{"formula": "Cu2 Si1 (001)", "sg": "Immm", "case": "outermost layer Cu, subsurface Si", "xc": "DFT-r2SCAN", "mean of the two principal surface stresses (tension positive) [N/m]": 1.5}
{"formula": "L21 Ni2ZrSn (100)", "case": "outermost layer a half-occupied layer of Ni, subsurface ZrSn", "xc": "DFT-r2SCAN", "mean of the two principal surface stresses (tension positive) [N/m]": 1.1}
{"formula": "Ni1 Pd2 Zn3 (001)", "sg": "P4/mmm", "case": "outermost layer a half-occupied layer of Zn, subsurface Pd, Zn and Ni", "xc": "DFT-r2SCAN", "mean of the two principal surface stresses (tension positive) [N/m]": 0.5}
{"formula": "Pd2 Sc1 Sn2 (010)", "sg": "Pmmn", "case": "outermost layer Pd2 Sc1 Sn2, subsurface Pd2 Sc1 Sn2", "xc": "DFT-r2SCAN", "mean of the two principal surface stresses (tension positive) [N/m]": 1.6}
{"formula": "Au2 P2 Se6 Tl2 (010)", "sg": "C2/m", "case": "outermost layer 2 Se (out of AuSe2), subsurface Au (out of AuSe2) and Tl2P2Se2", "xc": "r²SCAN+rVV10", "mean of the two principal surface stresses (tension positive) [N/m]": 0.1}
{"formula": "CaCu5-type SrCu5", "sg": "P6/mmm", "case": "(10-11) surface, ending in half a plane of Cu over Cu and SrCu2", "xc": "DFT-r2SCAN", "mean of the two principal surface stresses (tension positive) [N/m]": 1.1}
{"formula": "barium zinc niobate (01-12)", "sg": "P-3m1", "case": "outermost layer a half-occupied layer of O, subsurface BaNbO", "xc": "DFT-r2SCAN", "mean of the two principal surface stresses (tension positive) [N/m]": 0.9}
{"formula": "Se3 Ta2 (10-1)", "sg": "P2_1/m", "case": "outermost layer Se, subsurface Se and Se", "xc": "DFT-r2SCAN", "mean of the two principal surface stresses (tension positive) [N/m]": 0.8}
{"formula": "CdI2-type tin diselenide (10-13)", "case": "outermost layer Se, subsurface Se, Sn and Se", "xc": "r²SCAN+rVV10", "mean of the two principal surface stresses (tension positive) [N/m]": 0.4}
{"formula": "C15 LaMg2", "sg": "Fd-3m", "case": "(111) surface, ending in half a plane of Mg over La", "xc": "DFT-r2SCAN", "mean of the two principal surface stresses (tension positive) [N/m]": 0.1}
{"formula": "Co1 Sn1 Y1 (101)", "sg": "Pnma", "case": "outermost layer YSn, subsurface Y, Co and Sn", "xc": "DFT-r2SCAN", "mean of the two principal surface stresses (tension positive) [N/m]": 1.1}
{"formula": "Ag2CdSiS4", "sg": "Pmn21", "case": "(110) surface, ending in Cd over S", "xc": "DFT-r2SCAN", "mean of the two principal surface stresses (tension positive) [N/m]": -0.1}
{"formula": "B1 Pd4 (110)", "sg": "C2/c", "case": "outermost layer Pd, subsurface Pd, Pd and B", "xc": "DFT-r2SCAN", "mean of the two principal surface stresses (tension positive) [N/m]": 1.3}
{"formula": "cubic perovskite SrVO3 (211)", "case": "outermost layer a half-occupied layer of O, subsurface SrVO", "xc": "DFT-r2SCAN", "mean of the two principal surface stresses (tension positive) [N/m]": -0.5}
{"formula": "Ir1 La1 O3 (001)", "sg": "Pnma", "case": "outermost layer 2 O, subsurface O", "xc": "DFT-r2SCAN", "mean of the two principal surface stresses (tension positive) [N/m]": 4.1}
{"formula": "Ca1 Cu2 P2 (103)", "sg": "I4/mmm", "case": "outermost layer Cu, subsurface P", "xc": "DFT-r2SCAN", "mean of the two principal surface stresses (tension positive) [N/m]": 2.1}
{"formula": "As2 Ni4 Y1 (100)", "sg": "P4_2/mnm", "case": "outermost layer a half-occupied layer of Y, subsurface Ni", "xc": "DFT-r2SCAN", "mean of the two principal surface stresses (tension positive) [N/m]": 0.5}
{"formula": "N1 O1 Zr3 (10-11)", "sg": "R-3", "case": "outermost layer Zr, subsurface O", "xc": "DFT-r2SCAN", "mean of the two principal surface stresses (tension positive) [N/m]": 0.9}
{"formula": "Ca2 Ge1 Pt2 (110)", "sg": "C2/c", "case": "outermost layer Ca, subsurface Pt", "xc": "DFT-r2SCAN", "mean of the two principal surface stresses (tension positive) [N/m]": 1.5}
{"formula": "NdMgSn", "sg": "I4/mmm", "case": "(110) surface, ending in half a plane of Mg over NdSn", "xc": "DFT-r2SCAN", "mean of the two principal surface stresses (tension positive) [N/m]": 0.6}
{"formula": "clathrate-I Ba4Au3Si20 (110)", "case": "outermost layer a half-occupied layer of BaAu, subsurface Si", "xc": "DFT-r2SCAN", "mean of the two principal surface stresses (tension positive) [N/m]": -0.3}
{"formula": "Au1 Ir1 S3 Sn1 (011)", "sg": "Cmcm", "case": "outermost layer S, subsurface S and SnS", "xc": "DFT-r2SCAN", "mean of the two principal surface stresses (tension positive) [N/m]": 0.4}
{"formula": "Mo3 Nb2 Ta1 (100)", "sg": "P4/mmm", "case": "outermost layer a half-occupied layer of Mo, subsurface TaNb2", "xc": "DFT-r2SCAN", "mean of the two principal surface stresses (tension positive) [N/m]": 1.6}
{"formula": "LaPdP", "sg": "P63/mmc", "case": "(10-12) surface, ending in PdP over 2 La", "xc": "DFT-r2SCAN", "mean of the two principal surface stresses (tension positive) [N/m]": 0.7}
{"formula": "Ag2ZnSnS4", "sg": "I-42m", "case": "(001) surface, ending in half a plane of Ag over 2 S", "xc": "DFT-r2SCAN", "mean of the two principal surface stresses (tension positive) [N/m]": -0.4}
{"formula": "NdAuSb", "sg": "P63/mmc", "case": "(10-10) surface, ending in 0.5 Nd (out of 2 Nd) over Au (out of AuSb), Sb (out of AuSb), 1.5 Nd (out of 2 Nd) and AuSb", "xc": "DFT-r2SCAN", "mean of the two principal surface stresses (tension positive) [N/m]": 0.5}
{"formula": "Cu1 Nb1 Te2 (10-2)", "sg": "P2_1/m", "case": "outermost layer Te (out of CuTe), subsurface Cu (out of CuTe) and Nb", "xc": "DFT-r2SCAN", "mean of the two principal surface stresses (tension positive) [N/m]": 0.5}
{"formula": "Pd1 Pt2 Sc4 (0001)", "sg": "R-3m", "case": "outermost layer Sc, subsurface Pt", "xc": "DFT-r2SCAN", "mean of the two principal surface stresses (tension positive) [N/m]": 1.9}
{"formula": "lead titanate (110)", "sg": "P2/c", "case": "outermost layer O, subsurface PbTi", "xc": "DFT-r2SCAN", "mean of the two principal surface stresses (tension positive) [N/m]": 1.4}
{"formula": "Ge1 Mo1 O4 (100)", "sg": "I4_1md", "case": "outermost layer O, subsurface GeMoO2", "xc": "DFT-r2SCAN", "mean of the two principal surface stresses (tension positive) [N/m]": 1.9}
{"formula": "Bi3 Fe1 O6 (100)", "sg": "Cmc2_1", "case": "outermost layer Bi, subsurface O", "xc": "r²SCAN+U", "mean of the two principal surface stresses (tension positive) [N/m]": 1.2}
{"formula": "Y5Fe2Te2", "sg": "Cmcm", "case": "(010) surface, ending in 2 Y over Fe", "xc": "r²SCAN+rVV10", "mean of the two principal surface stresses (tension positive) [N/m]": 0.9}